Computed values

Within r²SCAN, the (20-21) surface of Mn3Ir (P63/mmc) is found to have a work function of 4.42 eV. the (100) MnPdSb6 surface (No. 12) was studied in r²SCAN, where its work function equals 4.61 eV. Within r²SCAN, the (310) A15 HgZr3 surface is found to have a work function of 3.63 eV. Within r²SCAN, the (001) surface of HfZr7 (Immm) is found to have a work function of 3.85 eV. the (112) Al6HfMo surface (No. 123) was studied in r²SCAN, where its work function equals 4.27 eV. Within r²SCAN, the (201) Ag3CaGa2 surface (No. 65) is found to have a work function of 3.88 eV. Within r²SCAN+rVV10, the (311) surface of AuSb (Fm-3m) is found to have a work function of 4.66 eV. Within r²SCAN+rVV10, the (111) FePd6Ti surface (No. 123) is found to have a work function of 4.66 eV. Within r²SCAN, the (10-10) Ge3Nd2Zn6 surface (No. 189) is found to have a work function of 3.49 eV. Within r²SCAN, the (20-1) Co2Fe8Ga surface (No. 12) is found to have a work function of 4.59 eV. Within PBEsol, the (131) BMoW surface (No. 69) is found to have a work function of 4.82 eV. the (10-12) Mg2Pd3Sc3 surface (No. 193) was studied in r²SCAN, where its work function equals 3.62 eV. the (211) GaSn2Ta5 surface (No. 140) was studied in r²SCAN, where its work function equals 4.05 eV. Within r²SCAN, the (112) Li4Sn3 surface (No. 71) is found to have a work function of 3.63 eV. The (112) surface of Ti2NbBi (P42/mmc) was studied in LDA, where its work function equals 3.91 eV. Within r²SCAN, the (110) CoNbSn surface (No. 216) (spin polarisation off) is found to have a work function of 4.41 eV. the (131) B2CoFe2 surface (No. 65) was studied in r²SCAN, where its work function equals 4.44 eV. Within r²SCAN+rVV10, the (001) Ba6O2Sn surface (No. 12) is found to have a work function of 2.72 eV. Within r²SCAN, the (210) inverse perovskite InNNd3 surface is found to have a work function of 2.84 eV. Within PBEsol, the (100) face of BaBiO3 (barium bismuthate) (No. 221) is found to have a work function of 4.67 eV. Within r²SCAN, the (112) surface of DyPt2Si2 (P4/nmm) is found to have a work function of 4.28 eV. Within r²SCAN, the (010) Sc5Se5Te surface (No. 12) is found to have a work function of 3.37 eV. the (212) Al2HfZn surface (No. 123) was studied in r²SCAN+rVV10, where its work function equals 4.26 eV. the (105) Fe2Ir surface (No. 139) was studied in r²SCAN, where its work function equals 4.42 eV. Within r²SCAN, the (151) IrSc3Zn2 surface (No. 65) is found to have a work function of 3.75 eV. The (31-1) surface of Fe2Ni8Ge (C2/m) was studied in r²SCAN, where its work function equals 4.41 eV. Within r²SCAN, the (10-11) surface of Y2Se (R-3m) is found to have a work function of 2.79 eV. The (110) surface of fluorite-type CoSi2 (Fm-3m) (no spin) was studied in r²SCAN, where its work function equals 5.00 eV. In the lab, CoSi2 (Fm-3m) shows a work function of 4.55 eV (polycrystal). the (10-10) BSb3Ti5 surface (No. 193) was studied in r²SCAN, where its work function equals 4.27 eV. Within r²SCAN, the (013) surface of Mg2Pd6P (Immm) is found to have a work function of 4.43 eV. Within r²SCAN, the (031) RhY3 surface (No. 62) is found to have a work function of 3.31 eV. Within r²SCAN, the (221) Mg5Y3 surface (No. 65) is found to have a work function of 3.56 eV.